Calculated properties

a-InGaZnO4 at a low density of 5.53 g/cm³, O atom (neighbours Zn at 1.97 Å (which has 4 O), In at 2.02 Å (5 O), In at 2.11 Å (5 O); H at 1.98 Å; 1.98 Å from the defect) with the most spin in its sphere at interstitial H (charge 0; as H on metal; nearest metals In at 2.1 Å, In at 2.7 Å, In at 2.8 Å, Zn at 3.0 Å and In at 3.4 Å) by HSE06 on r2SCAN geometries (remark: a learned potential made the glass; this form is never the stable one in HSE06) => ¹⁷O Fermi contact term -60.0 MHz, ¹⁷O hyperfine principal value (smallest in magnitude) -7.0 MHz, intermediate-magnitude principal value of the ¹⁷O hyperfine tensor -8.0 MHz, ¹⁷O HFC tensor principal value of greatest magnitude -165 MHz